Formula	Symmetry	Case	Theory	Remark	Be 1s binding-energy shift from the defect-free crystal in the initial-state approximation (average of 3 atoms 2.0 Å from the defect center) [eV]	Initial-state ΔBE(Be 1s) vs. defect-free crystal (single atom at r = 2.6 Å from defect center) [eV]	Be 1s binding-energy shift from the defect-free crystal in the initial-state approximation (average of 4 atoms 2.8 Å from the defect center) [eV]
wurtzite beryllia	P6<sub>3</sub>mc	Li dopant on a Be site adjacent to an O vacancy defect, charge state -1	r2SCAN meta-GGA	such values missed their lab check, which had only other elements; functionals differ on Be's initial-state shifts	-0.51	-0.85	-0.83